the reaction cyclo[C(C(C)(CH2))CHCHC(CH2)CHCH]* + O* → cyclo[C(C(C)(CH))CHCHC(CH2)CHCH]* + OH* on Ru(0001); r²SCAN+rVV10//rev-vdW-DF2 (remark: not checked against measurements); ΔE_r (each adsorbed species calculated separately): 0.86 eV
conversion of surface-bound Al(CH3)2 and MoOCl3 into surface-bound Al(CH3)2Cl and MoOCl2 on Mo(110); optB88-vdW//rev-vdW-DF2 (remark: this method puts whole depositions too far uphill); ΔE_r (each adsorbed species calculated separately): 0.01 eV